Computed values

With PBEsol (partly with r2SCAN force constants) + T-matrix and Boltzmann transport, we obtain for Mg on Ga's site in zinc-blende GaAs (F-43m) (charge -1, no free-carrier scattering, 1e20 defects/cm³) (remark: the same calculation in r2SCAN missed its lab check on dopants that give free carriers; the defect's scattering is probably a little low) an avg. phonon-defect scattering rate (ΔIFC only, f = 0.5 THz) of 0.031 ns⁻¹, an avg. phonon-defect scattering rate (ΔIFC only, f = 1 THz) of 0.74 ns⁻¹, an avg. phonon-defect scattering rate (ΔIFC only, f = 1.5 THz) of 19 ns⁻¹, an avg. phonon-defect scattering rate (ΔIFC only, f = 2 THz) of 58 ns⁻¹, an avg. phonon-defect scattering rate (ΔIFC only, f = 3 THz) of 34 ns⁻¹ and an avg. phonon-defect scattering rate (ΔIFC only, f = 4 THz) of 2.5 ns⁻¹.
Calculations on F_i in 3C-silicon carbide (F-43m, No. 216) (1×10²⁰ cm⁻³ of defects in the -1 charge state, neglecting phonon-carrier scattering) with HSE06 (partly with r2SCAN force constants) + T-matrix and Boltzmann transport (remark: the same calculation in r2SCAN missed its lab check on dopants that give free carriers; the defect's scattering is probably a little low) yield an avg. phonon-defect scattering rate (ΔIFC only, f = 2 THz) of 0.10 ns⁻¹, an avg. phonon-defect scattering rate (ΔIFC only, f = 3 THz) of 0.54 ns⁻¹, an avg. phonon-defect scattering rate (ΔIFC only, f = 4 THz) of 1.8 ns⁻¹, an avg. phonon-defect scattering rate (ΔIFC only, f = 6 THz) of 9.2 ns⁻¹, an avg. phonon-defect scattering rate (ΔIFC only, f = 8 THz) of 32 ns⁻¹ and an avg. phonon-defect scattering rate (ΔIFC only, f = 12 THz) of 31 ns⁻¹.
With PBEsol (partly with r2SCAN force constants) + T-matrix and Boltzmann transport, we obtain for Si_Ga in wurtzite gallium nitride (1×10²⁰ cm⁻³ of defects in the +1 charge state, neglecting phonon-carrier scattering) (remark: the same calculation in r2SCAN missed its lab check on dopants that give free carriers; the defect's scattering is probably a little low) an avg. phonon-defect scattering rate (ΔIFC only, f = 1 THz) of 0.0096 ns⁻¹, an avg. phonon-defect scattering rate (ΔIFC only, f = 1.5 THz) of 0.050 ns⁻¹, an avg. phonon-defect scattering rate (ΔIFC only, f = 2 THz) of 0.17 ns⁻¹, an avg. phonon-defect scattering rate (ΔIFC only, f = 3 THz) of 1.1 ns⁻¹, an avg. phonon-defect scattering rate (ΔIFC only, f = 4 THz) of 5.5 ns⁻¹ and an avg. phonon-defect scattering rate (ΔIFC only, f = 6 THz) of 26 ns⁻¹.
Calculations on Si_N in wurtzite aluminum nitride (P6_3mc, No. 186) (1×10²⁰ cm⁻³ of defects in the -1 charge state, neglecting phonon-carrier scattering) with HSE06 (partly with r2SCAN force constants) + T-matrix and Boltzmann transport (remark: the same calculation in r2SCAN missed its lab check on dopants that give free carriers; the defect's scattering is probably a little low; the change in the bonds probably reaches beyond the atoms calculated) yield an avg. phonon-defect scattering rate (ΔIFC only, f = 2 THz) of 0.96 ns⁻¹, an avg. phonon-defect scattering rate (ΔIFC only, f = 3 THz) of 6.3 ns⁻¹, an avg. phonon-defect scattering rate (ΔIFC only, f = 4 THz) of 31 ns⁻¹, an avg. phonon-defect scattering rate (ΔIFC only, f = 6 THz) of 210 ns⁻¹, an avg. phonon-defect scattering rate (ΔIFC only, f = 8 THz) of 150 ns⁻¹ and an avg. phonon-defect scattering rate (ΔIFC only, f = 12 THz) of 120 ns⁻¹.
With r2SCAN + T-matrix and Boltzmann transport, we obtain for As_In in indium gallium zinc oxide (R3m, No. 160) (ordered model, q = +2, n_def = 1×10²⁰ cm⁻³, without phonon-carrier scattering) (remark: this method missed its lab check on dopants that give free carriers; the defect's scattering is probably a little low; the real, disordered material conducts heat much less well) an avg. phonon-defect scattering rate (ΔIFC only, f = 0.5 THz) of 0.017 ns⁻¹, an avg. phonon-defect scattering rate (ΔIFC only, f = 1 THz) of 0.23 ns⁻¹, an avg. phonon-defect scattering rate (ΔIFC only, f = 1.5 THz) of 1.1 ns⁻¹, an avg. phonon-defect scattering rate (ΔIFC only, f = 2 THz) of 3.8 ns⁻¹, an avg. phonon-defect scattering rate (ΔIFC only, f = 3 THz) of 56 ns⁻¹ and an avg. phonon-defect scattering rate (ΔIFC only, f = 4 THz) of 83 ns⁻¹.
Calculations on P_Si in β-silicon nitride (q = -1, P relaxed off-site to a vacancy–interstitial-like geometry, no electron–phonon scattering, defect density 1e20 cm⁻³) with HSE06 (partly with r2SCAN force constants) + T-matrix and Boltzmann transport (remark: the same calculation in r2SCAN missed its lab check on dopants that give free carriers; the defect's scattering is probably a little low; this method makes the pure crystal's conductivity far too high) yield an avg. phonon-defect scattering rate (ΔIFC only, f = 2 THz) of 0.56 ns⁻¹, an avg. phonon-defect scattering rate (ΔIFC only, f = 3 THz) of 6.9 ns⁻¹, an avg. phonon-defect scattering rate (ΔIFC only, f = 4 THz) of 9.6 ns⁻¹, an avg. phonon-defect scattering rate (ΔIFC only, f = 6 THz) of 110 ns⁻¹, an avg. phonon-defect scattering rate (ΔIFC only, f = 8 THz) of 140 ns⁻¹ and an avg. phonon-defect scattering rate (ΔIFC only, f = 12 THz) of 130 ns⁻¹.
Calculations on interstitial F in alpha-Al2O3 (R-3c) (charge -1, no free-carrier scattering, 1e20 defects/cm³) with HSE06 (partly with r2SCAN force constants) + T-matrix and Boltzmann transport (remark: the same calculation in r2SCAN missed its lab check on dopants that give free carriers; the defect's scattering is probably a little low) yield an avg. phonon-defect scattering rate (ΔIFC only, f = 2 THz) of 0.54 ns⁻¹, an avg. phonon-defect scattering rate (ΔIFC only, f = 3 THz) of 2.7 ns⁻¹, an avg. phonon-defect scattering rate (ΔIFC only, f = 4 THz) of 8.5 ns⁻¹, an avg. phonon-defect scattering rate (ΔIFC only, f = 6 THz) of 71 ns⁻¹, an avg. phonon-defect scattering rate (ΔIFC only, f = 8 THz) of 130 ns⁻¹ and an avg. phonon-defect scattering rate (ΔIFC only, f = 12 THz) of 160 ns⁻¹.
With HSE06 (partly with r2SCAN force constants) + T-matrix and Boltzmann transport, we obtain for N_O in β-gallium(III) oxide (C2/m, No. 12) (O site (CN = 3, 2 tetrahedral Ga neighbors), Q = -1, w/o free-carrier scattering, defect conc. 1E20/cm3) (remark: the same calculation in r2SCAN missed its lab check on dopants that give free carriers; the defect's scattering is probably a little low) an avg. phonon-defect scattering rate (ΔIFC only, f = 1.5 THz) of 0.26 ns⁻¹, an avg. phonon-defect scattering rate (ΔIFC only, f = 2 THz) of 1.4 ns⁻¹, an avg. phonon-defect scattering rate (ΔIFC only, f = 3 THz) of 4.6 ns⁻¹, an avg. phonon-defect scattering rate (ΔIFC only, f = 4 THz) of 22 ns⁻¹ and an avg. phonon-defect scattering rate (ΔIFC only, f = 6 THz) of 36 ns⁻¹.